formula  case  method  remark  quadrupole coupling C_Q of ¹⁷O [MHz]  field-gradient asymmetry η
InGaZnO4 (amorphous, quench rate = 270 K/ps)  O atom (bonded to 1 In and 2 Ga; 3.05 Å from the defect) at an O vacancy holding one H (charge -1; as H on metal; the missing O was bonded to 1 In and 2 Ga; nearest metals Ga at 1.7 Å, Ga at 1.8 Å, In at 2.5 Å, Ga at 3.4 Å and Zn at 3.4 Å)  r2SCAN meta-GGA  such values missed their lab check; a learned potential made the glass; metals trap two of the electrons, and in HSE06 such forms are almost never as stable as charge +1; includes a lasting rearrangement of the glass  5.14  0.40